Computed values

| Compound | Symmetry | System | Functional | Remark | Result |
|---|---|---|---|---|---|
| beta-Si<sub>3</sub>N<sub>4</sub> | P6<sub>3</sub>/m, No. 176 | pair made of a titanium substitutional on silicon and a nitrogen monovacancy, charge -2, spin 1/2, on the N site with 3 Si at a mean 1.74 Å, about Cs symmetry, nucleus: Si with 3 N at 1.78 to 1.81 Å, 2.57 Å from the atom with the most spin, mean of 2 alike | HSE06 | - | net unpaired spin inside the atomic Voronoi polyhedron 0.022 electrons; local s-channel spin population (PAW-sphere projection) -0.008 electrons; l = 1 component of the spin population in the atom's PAW sphere -0.003 electrons; integrated d spin density inside the atomic PAW sphere 0.004 electrons |
| sinoite (Si<sub>2</sub>N<sub>2</sub>O) | - | antimony substitutional on silicon, charge 0, spin 1/2, about C1 symmetry, nucleus: Si with 1 O at 1.64 Å and 3 N at 1.71 to 1.73 Å, 3.09 Å from the atom with the most spin | r2SCAN on HSE06 geometries | - | net unpaired spin inside the atomic Voronoi polyhedron 0.000 electrons |
| 4H-SiC | P6<sub>3</sub>mc, No. 186 | pair made of a phosphorus substitutional on silicon and a nitrogen interstitial, 4H polytype, charge +1, spin 1/2, on the quasi-cubic site of Si, about C1 symmetry, nucleus: P with 4 C at 1.73 to 1.82 Å, part of the defect, 1.73 Å from the atom with the most spin | HSE06 | - | net unpaired spin inside the atomic Voronoi polyhedron 0.013 electrons; local s-channel spin population (PAW-sphere projection) -0.004 electrons; l = 1 component of the spin population in the atom's PAW sphere -0.017 electrons; integrated d spin density inside the atomic PAW sphere 0.024 electrons |
| c-In<sub>2</sub>O<sub>3</sub> | - | pair made of a germanium substitutional on indium and a nitrogen substitutional on oxygen, charge +1, spin 1/2, on the In site with 6 O at a mean 2.18 Å, about C1 symmetry, nucleus: In with 6 O at 2.12 to 2.29 Å, 4.06 Å from the atom with the most spin | PBEsol on HSE06 geometries | this charge is never the stable one | net unpaired spin inside the atomic Voronoi polyhedron 0.000 electrons |
| diamond cubic Si | Fd-3m | Au on Si's site next to N on Si's site, charge -1, spin 1/2, about Cs symmetry, nucleus: Si with 3 Si at 2.31 to 2.35 Å and 1 Au at 2.38 Å, 2.38 Å from the atom with the most spin, mean of 2 alike | HSE06 | - | net unpaired spin inside the atomic Voronoi polyhedron 0.187 electrons; local s-channel spin population (PAW-sphere projection) 0.014 electrons; l = 1 component of the spin population in the atom's PAW sphere 0.068 electrons; integrated d spin density inside the atomic PAW sphere 0.001 electrons |
| cassiterite (SnO<sub>2</sub>) | - | nitrogen substitutional on oxygen, charge +1, spin 1, about Cs symmetry, nucleus: Sn with 5 O at 1.97 to 2.07 Å and 1 N at 2.14 Å, 2.14 Å from the atom with the most spin | r2SCAN on HSE06 geometries | this charge is never the stable one | net unpaired spin inside the atomic Voronoi polyhedron -0.011 electrons |
| HfSiO4 | I41/amd | P on Si's site, charge 0, spin 1/2, about C2 symmetry, nucleus: Hf with 8 O at 2.11 to 2.27 Å, 3.5 Å from the atom with the most spin, mean of 2 alike | PBEsol on HSE06 geometries | this charge is never the stable one | net unpaired spin inside the atomic Voronoi polyhedron 0.013 electrons |
| baddeleyite-type HfO<sub>2</sub> | - | nickel interstitial, charge +1, spin 1/2, about Ci symmetry, nucleus: Hf with 7 O at 2.03 to 2.28 Å, 4.72 Å from the atom with the most spin, mean of 2 alike | r2SCAN on HSE06 geometries | - | net unpaired spin inside the atomic Voronoi polyhedron -0.001 electrons |
| ordered Hf<sub>0.5</sub>Zr<sub>0.5</sub>O<sub>2</sub> | Pc, No. 7 | pair made of an aluminum substitutional on hafnium and an oxygen monovacancy, polar orthorhombic phase, Hf and Zr in alternate (001) planes, charge +2, spin 1/2, on the O site with 2 Hf and 2 Zr at a mean 2.19 Å, about C1 symmetry, nucleus: Hf with 7 O at 2.05 to 2.29 Å, 3.75 Å from the atom with the most spin | DD-PBE0 on HSE06 geometries | - | net unpaired spin inside the atomic Voronoi polyhedron -0.001 electrons |
| zinc-blende SiGe | F-43m | C on Si's site next to a vacancy of Si, an ordered alloy, charge +1, spin 1/2, about Cs symmetry, nucleus: Si with 4 Ge at 2.40 to 2.41 Å, 6.12 Å from the atom with the most spin, mean of 2 alike | r2SCAN on HSE06 geometries | sensitive to the k-mesh | net unpaired spin inside the atomic Voronoi polyhedron 0.014 electrons |
| wurtzite GaN | - | tungsten interstitial, charge +3, spin 1/2, about Cs symmetry, nucleus: W with 5 N at 1.97 to 2.49 Å and 1 Ga at 2.40 Å, part of the defect and with the most spin | PBEsol on HSE06 geometries | - | net unpaired spin inside the atomic Voronoi polyhedron 0.742 electrons |
| alpha-quartz SiO<sub>2</sub> | P3<sub>2</sub>21, No. 154 | pair made of an oxygen monovacancy and a hydrogen interstitial, charge 0, spin 1/2, about C1 symmetry, nucleus: Si with 3 O at 1.62 to 1.64 Å, with the most spin | r2SCAN on HSE06 geometries | this charge is never the stable one | net unpaired spin inside the atomic Voronoi polyhedron 0.625 electrons |
| zinc-blende InP | - | pair made of an indium monovacancy and a phosphorus monovacancy, charge +1, spin 1/2, about Cs symmetry, nucleus: In with 4 P at 2.52 to 2.62 Å, 6.36 Å from the atom with the most spin, mean of 2 alike | r2SCAN on HSE06 geometries | - | net unpaired spin inside the atomic Voronoi polyhedron 0.009 electrons |
| anatase TiO<sub>2</sub> | - | yttrium substitutional on titanium, charge +1, spin 1, about D2d symmetry, nucleus: Y with 6 O at 2.14 to 2.33 Å, part of the defect, 2.33 Å from the atom with the most spin | HSE06 | a lower, rearranged state exists | net unpaired spin inside the atomic Voronoi polyhedron -0.003 electrons; local s-channel spin population (PAW-sphere projection) -0.002 electrons; l = 1 component of the spin population in the atom's PAW sphere -0.004 electrons; integrated d spin density inside the atomic PAW sphere -0.007 electrons; f-projected spin magnetization within the atom's PAW sphere 0.001 electrons |
| monoclinic ZrO<sub>2</sub> | - | zirconium self-interstitial, charge +1, spin 1/2, about C1 symmetry, nucleus: Zr with 7 O at 2.13 to 2.29 Å and 1 Zr at 2.76 Å, 2.76 Å from the atom with the most spin | PBEsol on HSE06 geometries | - | net unpaired spin inside the atomic Voronoi polyhedron 0.223 electrons |